DFT results

ordered GaP<sub>0.2</sub>Sb<sub>0.8</sub> (No. 82)
functional: GGA-PBEsol
calculated VBM–CBM gap: 0.30 eV

Ga<sub>2</sub>Al<sub>2</sub>N<sub>3</sub>Sb (No. 8)
functional: r²SCAN
calculated VBM–CBM gap: 0.00 eV